Calculations on the gas-phase reaction Ru(chd)(CO)3 → Ru(CO)3 + chd (chd: 1,3-cyclohexadiene) with ωB97M(2)//PBE0-D3(BJ) (remark: not checked against measurements) yield a bond dissociation enthalpy at 298 K of 304.5 kJ/mol.
Calculations on a C atom (in C9H9O3Ru; bonded to 2 H and C, and to Ru of the surface) of the adsorbed product of the step Ru(dmbd)(CO)3 → C9H9O3Ru* + H* (Ru(dmbd)(CO)3 dissociates at a C-H bond of one of the diene's methyls; dmbd = 2,3-dimethylbutadiene) on Ru(0001)-(2×2) with 0.25 ML of O in hcp sites (areal coverage of 0.99 per square nanometer) with RPBE ΔSCF on r2SCAN+rVV10 geometries (remark: its lab check passed, but had no case like this; the product may have lower forms) yield a core-level C 1s binding energy (from the Fermi level, calibrated to one measured line) of 283.18 eV.
Calculations on the reaction 13/2 [Al(N(CH3)2)3]2(g) + 12 Ti(CH3)Cl3(g) → Ti3Al(s) + 12 Al(N(CH3)2)2(CH3)(g) + 9 TiCl4(g) + 15/2 HN(CH3)2(g) + 15/2 CH3NCH2(g) with ωB97M(2) with measured sublimation enthalpies and rev-vdW-DF2's formation energy of the solid (remark: the same calculation in ωB97M-V missed its lab check) yield a reaction enthalpy at 298 K of 23.15 eV.
Calculations on the gas-phase dissociative electron attachment e⁻ + tmeda → (CH3)2NCHCH2N(CH3)2⁻ + H (parent molecule: tetramethylethylenediamine) with CCSD(T)//ωB97X-D3(BJ) (remark: not checked against measurements) yield a thermochemical threshold energy at 0 K of 3.80 eV.
With r2SCAN molecular dynamics, we obtain for the recoil ejection of SiF2 from the surface of α-quartz SiO2(0001) with 9.7 geminal silanols per nm², then modified (OH replaced by F: 6.3 per nm²) (kick along the outward normal to the group SiF2 as a whole, which has 2 Si-O bonds to the surface and whose Si lies 1.28 Å below the highest atom, 1.44 nm² cell at 0 K, one trajectory after a recoil of 17.77 eV) (remark: may be off, as the trajectory didn't conserve energy well) a force pulling the SiF2 back (at 278.23 fs) of 0.60 eV/Å and a force pulling the SiF2 back (at 344.23 fs) of 0.76 eV/Å.
With r2SCAN+rVV10, we obtain for AlN with 18.8% cation-site Si doping compensated by 6.25% cation-site vacancies in the layered-hexagonal (h-BN-type) phase, layers held planar (fully relaxed, single Al36Si9N48 SQS) (remark: not checked against measurements) a lattice constant a of 3.237 Å and a lattice constant c of 4.160 Å.
With ωB97X-D3(BJ), we obtain for gaseous AlH3 (name: aluminium trihydride) a Hirshfeld charge on the Al atom of 0.49 e and a Hirshfeld charge on each H atom of -0.16 e.
Calculations on the Ni_Si defect in orthorhombic rhodium silicide (Pnma) with r2SCAN + defect scattering theory (remark: not checked against measurements; only the initial slope, as a whole at.% may add far less; it's magnetic in only some functionals) yield a residual resistivity in the dilute limit (averaged over directions) of 131 μΩ cm per at.%, a residual resistivity in the dilute limit (along a) of 294 μΩ cm per at.%, a residual resistivity in the dilute limit (along b) of 24.2 μΩ cm per at.% and a residual resistivity in the dilute limit (along c) of 74.7 μΩ cm per at.%.
With r2SCAN+rVV10, we obtain for the reaction GeCl2(g) → GeCl2* (addition to dangling bonds; the Ge atom bridges the two sites) at the two atoms of one dimer (bare Ge and bare Ge) on otherwise H-covered Ge(001)-2×1 (2.56 nm² cell) a length of the new Ge-Ge bond in the product (shorter of two) of 2.44 Å and a length of the new Ge-Ge bond in the product (longer of two) of 2.45 Å.
Calculations on the reaction HF(g) → F(surface) + 1/2 H2(g) on F adsorbed on clean Si(100)-p(2×2) with tilted dimers, 3.4 atoms/nm² (surface unit cell of 1.18 nm²) with HSE06//r2SCAN+rVV10 (remark: r2SCAN+rVV10 missed its lab check on metals) yield a mean reaction energy (from zero up to this coverage) of -1.87 eV.
Calculations on AlN(10-10), with one NH2 on each top Al and one H on each top N, after replacing 4.3 NH2 per nm² by F (0.93 nm² cell) with r2SCAN+rVV10 yield a highest occupied level of the slab's upper half (relative to vacuum) of -6.40 eV and a lowest unoccupied level of the slab's upper half (relative to vacuum) of -2.01 eV.
Calculations on an O atom (bonded to 2 In and 2 Zn at 1.95 to 2.27 Å) in amorphous In-Ga-Zn oxide (In:Ga:Zn = 1:1:2) (defect-free, quenched sample 4) with DFT-r2SCAN (remark: such values missed their lab check; a learned potential made the glass) yield a quadrupole coupling C_Q of ¹⁷O of 2.54 MHz and a field-gradient asymmetry η of 0.36.
With DFT-r2SCAN, we obtain for cubic tantalum (Im-3m) (under [110] uniaxial tensile stress) (remark: not checked against measurements; approximate; only a few wavevectors were tested) a true stress at the first instability (by a soft phonon) of 11.4 GPa and an engineering tensile strain at the first instability of 7.5 %.
With ωB97M-V//PBE0-D3(BJ), we obtain for the gas-phase reaction ScHCl2 → ScCl2 + H (remark: not checked against measurements) a bond dissociation enthalpy at 298 K of 287.1 kJ/mol, a Gibbs energy of reaction at 298 K and 1 bar of 256 kJ/mol, a Gibbs energy of reaction at 500 K and 1 bar of 234 kJ/mol and a Gibbs energy of reaction at 700 K and 1 bar of 212 kJ/mol.
Calculations on the Ti_Ga defect in 3C-gallium phosphide (charge state +1, free-carrier scattering neglected, defect concentration 1 × 10²⁰ cm⁻³) with HSE06 (partly with r2SCAN force constants) + T-matrix and Boltzmann transport (remark: the same calculation in r2SCAN missed its lab check on dopants that give free carriers; the defect's scattering is probably a little low; from a small supercell, whose images affect the defect strongly) yield a lattice thermal conductivity at 300 K (with only the defect's force-constant change) of 52.4 W/(m K).
Calculations on gaseous Al(OSiH3) (name: (siloxo)aluminium) with ωB97M-V//ωB97X-D3(BJ) (remark: not checked against measurements) yield a vertical ionization energy of 9.20 eV and an adiabatic ionization energy of 9.00 eV.
With DFT-r2SCAN, we obtain for an O atom (bonded to 2 In and 2 Ga; 3.41 Å from the defect) at interstitial H (charge +1; as a hydroxyl; nearest metals Ga at 2.5 Å, Zn at 2.6 Å, In at 2.7 Å, In at 2.9 Å and In at 3.1 Å) in amorphous In-Ga-Zn-O (In:Ga:Zn = 3:1:1) (remark: not checked against measurements; a learned potential made the glass; without the cell's charged background, about 0.2 eV higher per unit of positive charge; with the core hole its sign may differ) an initial-state O 1s binding-energy shift (relative to its element's mean in the defect-free film) of 0.64 eV and an initial-state O 1s binding-energy shift (relative to the same atom without the defect) of 0.10 eV.
Calculations on W_Mo–H_ad complex in free-standing monolayer 2H-MoSe2 with r2SCAN+rVV10 (remark: the same atoms are lower as another defect; a lower bound, as the guest's own compounds aren't counted; not checked against measurements) yield a formation energy when neutral (Mo-rich, with W from bcc W and H from H2 gas) of 2.14 eV and a formation energy when neutral (Se-rich, with W from bcc W and H from H2 gas) of 0.09 eV.
With DFT-HSE06, we obtain for the Ti_i defect in 4H-silicon carbide (4H polytype, charge +2, spin 1, about C3v symmetry, nucleus: C with 4 Si at 1.85 to 1.89 Å, 3.96 Å from the atom with the most spin, mean of 3 alike) a principal ¹³C hyperfine value (smallest in size) of 6.72 MHz, a principal ¹³C hyperfine value (middle in size) of 6.77 MHz, a principal ¹³C hyperfine value (largest in size) of 8.87 MHz and a core-polarization part of the isotropic ¹³C hyperfine coupling of -0.39 MHz.
Calculations on P21/c HfO2 with 6.25% of the cations replaced by Er, charge-balanced by O vacancies at 1.56% site concentration (+2% biaxial strain relative to the polar phase's (001) plane, lowest-energy orientation for this phase, one Hf30Er2O63 SQS cell) with DFT-r2SCAN (remark: not checked against measurements) yield a shortest edge of the pseudocubic cell of 5.145 Å, a middle edge of the pseudocubic cell of 5.156 Å and a longest edge of the pseudocubic cell of 5.365 Å.
Calculations on gaseous CF3CF(O)CF3 with ωB97M-V//ωB97X-D3(BJ) (remark: not checked against measurements) yield an adiabatic ionization energy (the cation is rearranged) of 7.92 eV.
Calculations on a Li_Zn-F_O pair in monoclinic IGZO (P2/m) (Ga and Zn ordered in rows, charge +1, spin 1/2, on the O site with 3 In and 1 Zn at a mean 2.12 Å, about Cs symmetry, nucleus: O with 2 Ga at 1.97 Å and 1 Li at 2.13 Å, with the most spin) with DFT-HSE06 yield a principal ¹⁷O hyperfine value (smallest in size) of 70.5 MHz, a principal ¹⁷O hyperfine value (middle in size) of 72.4 MHz, a principal ¹⁷O hyperfine value (largest in size) of -300 MHz and a core-polarization part of the isotropic ¹⁷O hyperfine coupling of 106 MHz.
With ωB97M-V/SMD//B3LYP-D4, we obtain for the first transition state in the aqueous cleavage of the Ti-N bond of Ti(OOH)(OH)2-NHTi(OH)3 (a cluster model of titanium nitride in peroxide) by HF (3 further explicit waters, etchant at 1 mol/L, a path on which the metal first binds the new group; at this point: Ti-F forms and H transfer) a Ti-N Wiberg bond order (bond to the leaving group) of 0.54, an intrinsic atomic orbital charge on the central Ti of 1.48 e and an intrinsic atomic orbital charge on the leaving N of -0.94 e.
With ωB97M-V/SMD//B3LYP-D4 with 12 explicit outer waters, we obtain for SiF2(OH)2(H2O) + HF = SiF3(OH)(H2O)2 (aqueous) (remark: not checked against measurements, and ωB97M-V/SMD's mean absolute error on binding constants is 1.8 log units) a log10 of the equilibrium constant at 25 °C of 4.1 and a standard Gibbs energy of reaction at 25 °C of -23.3 kJ/mol.
With DFT-r2SCAN, we obtain for interstitial F next to interstitial H in monoclinic HfO2 (P21/c) (net spin 1 μB at charge -1 and 0 μB at charge -2, in a metastable form at charge -2) (remark: one charge is never the lowest (negative U); the pair isn't bound at some charges; one charge would lose its carrier to a band; the host also self-traps holes; such energies were too low in their lab check) a vertical emission energy if radiative (hole capture at charge -2) of 4.39 eV.
With r2SCAN+rVV10, we obtain for wz-Al0.75Sc0.25N with a cation-site B concentration of 8.33% ((0001) film, biaxial strain ε = +2%, one quasi-random cation arrangement in an Al32Sc12B4N48 cell) a volume per cation site of 22.46 Å³, a c/a ratio of 1.483, a mean internal parameter u of 0.3949 and a mean in-plane stress (positive if tensile) of 5.9 GPa.
With PBEsol at r2SCAN's lattice, we obtain for C on O's site next to Mo on In's site in bixbyite In2O3 (Ia-3) (charge +3, C1 symmetry, local vibrational mode: the highest of 2, an asymmetric O-C-Mo stretch) (remark: its lab check passed, but had no case like this) a harmonic wavenumber of 1274 cm-1.
With HSE06 (partly with r2SCAN force constants) + T-matrix and Boltzmann transport, we obtain for the Be_C defect in cubic diamond (carbon) (charge state -2, free-carrier scattering neglected, defect concentration 1 × 10²⁰ cm⁻³) (remark: the same calculation in r2SCAN missed its lab check on dopants that give free carriers; from a small supercell, whose images affect the defect strongly) a mean phonon-defect scattering rate from the mass change alone (4 THz) of 0.0025 ns⁻¹, a mean phonon-defect scattering rate from the mass change alone (6 THz) of 0.013 ns⁻¹, a mean phonon-defect scattering rate from the mass change alone (8 THz) of 0.042 ns⁻¹, a mean phonon-defect scattering rate from the mass change alone (12 THz) of 0.24 ns⁻¹, a mean phonon-defect scattering rate from the mass change alone (16 THz) of 1.1 ns⁻¹ and a mean phonon-defect scattering rate from the mass change alone (24 THz) of 5.4 ns⁻¹.
With RPBE//r2SCAN+rVV10, we obtain for H2 adsorbed on bare W(110) (1.13 nm² cell) (remark: not checked against measurements; the adsorbed molecule has a nearly broken bond) a molecular adsorption energy (negative if bound) of -0.23 eV.
With RPBE//r2SCAN+rVV10, we obtain for the reaction Zn* + F* + CH4(g) → Zn(CH3)* + HF(g) at the added Zn atom (originally bonded to 5 F) on ZnF2(110) with one added ZnF2 unit (1.65 nm² cell) (remark: not checked against measurements) a reaction energy of the ligand's uptake of 0.55 eV.
With LAK ΔSCF on r2SCAN geometries, we obtain for an Al atom (bonded to 5 O at 1.81 to 2.02 Å; 3.9 Å into the amorphous Al2O3 from the electrode's outer plane) in a stack of amorphous Al2O3 film between (111)-oriented platinum electrodes (remark: atoms' shifts narrowly missed their lab check; one small model of the interface; the shift's zero is unsure by a few tenths of an eV; the frozen core made Al's shifts 12% off in test molecules) a core-level Al 2p binding-energy shift (relative to the mean line 3 to 5.5 Å from the metal in the amorphous Al2O3) of 0.24 eV.
Calculations on CHC adsorbed on Ni-terminated δ-Ni2Si(100) (axes b < a < c) (1.05 nm² surface supercell) with rev-vdW-DF2 yield a work function (1.0 per nm²) of 4.88 eV, a mean Bader charge per adsorbate (1.0 per nm²) of -0.49 e, a work function (1.9 per nm²) of 4.74 eV, a mean Bader charge per adsorbate (1.9 per nm²) of -1.04 e, a work function (2.9 per nm²) of 4.70 eV and a mean Bader charge per adsorbate (2.9 per nm²) of -0.88 e.